Computed values

With PET-OMAD-S (machine-learned potential), we obtain for HfV3Pt4 (I4mm) a formation energy of -0.50 eV/atom.